Computed values

Ta2W5C2 (I4/mmm) / r²SCAN / atomic volume 13.9 Å3/atom
Rb2 Te2 (Cmmm) / r2SCAN+rVV10 / atomic volume 39.1 Å3/atom